Formula, Symmetry, Functional, Atomic volume [Å^3/atom]
Li₂FeIn₂O₅, Cm, r2SCAN+U, 11
Li2CuFeO4, I-4m2, r2SCAN+U, 9